Si(111) capped by a monolayer of H, one on each topmost Si, etch step (*Si)SiH(OH)2 + H(g) → *Si• + SiH2(OH)2(g) (H• breaking the last Si-Si back bond), lateral cell area of 1.15 nm²; r²SCAN+rVV10; ZPE correction to the reaction energy (separated reactants → separated products) 0.19 eV